Simulation summary

Al2C2TaZr3 (P-3m1, #164) by PBEsol => density of states within about 0.4 eV of the Fermi level 0.412 states/eV per atom
C7Ge9 (P3m1, #156) by LDA => computed band gap 0.00 eV
TiIr (Pm-3m), at 12 GPa by PBEsol (remark: doubtful: two programs disagree under PBEsol) => refractive index at 589 nm 3.286, extinction coefficient at 193 nm 2.486
Cu2GeMgSe4 (I-4, #82) by B3PW91 => computed band gap 1.68 eV
TlGaSeTe (P-6m2) by HSE06+D3(BJ) => energy of formation -0.27 eV per atom
CuPd8 (I4/mmm, #139) by MACE-MPA-0 (machine-learned potential) => energy of formation -0.02 eV per atom
AlPGeS (P3m1) by rSCAN => mean electron mass 0.52 electron masses
Nb2O5 (C2/m), +3% shear strain between [001] and [010] by DD-r2SCANH => computed band gap 5.09 eV [experiment: unstrained Nb2O5 (phase not stated): band gap = 3.41 eV]
B2In2TiV3 (P3m1, #156) by SevenNet-0 (machine-learned potential) => volume 14.6 Å³ per atom
AgScTe2 (I-42d, #122) by HSE06 => computed smallest direct gap 2.475 eV
orthorhombic molybdenum hexafluoride by evGW0@r2SCAN => computed smallest direct gap 8.194 eV
chromium diarsenide (C2/m, #12) by r2SCAN => energy of formation -0.03 eV per atom
AlIn5P3Sb3 (Amm2, #38), [010] axis strained uniaxially by +0.8% by r2SCAN => density of states within about 0.4 eV of the Fermi level 0.342 states/eV per atom, energy relative to the unstrained cell 0.598 meV/atom, uniaxial stress, positive in tension 0.888 GPa
CuRuTi (I4mm, #107) by r2SCAN => density of states within about 0.2 eV of the Fermi level 0.851 states/eV per atom, mean Fermi velocity 2.502 10⁵ m/s, shear modulus (Hill average) 68.66 GPa, Young's modulus (Hill average) 183.8 GPa, elastic constant C11 278.0 GPa, elastic constant C12 163.5 GPa
Hf2Si4Ta3 (P21/c, #14) by PET-OMat-S (machine-learned potential) (remark: without LO-TO splitting) => top optical phonon 450 cm⁻¹
tetrabasic lead sulfate (O8Pb5S), ε_biax = +2% in the (001) plane, all other strains zero by HSEsol+SOC => computed band gap 3.17 eV